r²SCAN+rVV10 gives InAlPO5 (space group P1) (remark: doubtful: it includes the strain energy of another functional's geometry) a formation energy referenced to the P-1 phases of In2PO5 and Al2PO5 of -20.66 meV/atom.